First-principles data

Within B3LYP-D4/C-PCM with 12 explicit outer waters, aqueous [MoO2(C4H4O5)(OH)(H2O)]⁻ (octahedral, singlet, ligand bound by 1 alcohol O and 1 carboxyl O, protonated at carboxyl O; ligand, in any protonation state: L-malate) is found to have a mean bond length from Mo to the ligand's alcohol O of 1.962 Å, a mean bond length from Mo to the ligand's carboxyl O of 2.164 Å, a mean bond length from Mo to oxo of 1.722 Å, a mean bond length from Mo to hydroxide of 1.923 Å, a mean bond length from Mo to water of 2.413 Å and a number of hydrogen bonds donated to the outer waters of 3.